{"formula": "grain boundary diffusion of S along the Σ5 (310)[001] symmetric tilt grain boundary in fcc Ag", "xc": "RPBE", "remark": "the same calculation in r2SCAN missed its lab check", "segregation energy from the Ag lattice interior, most stable bulk site as reference (negative = stable segregation) [eV]": -0.51}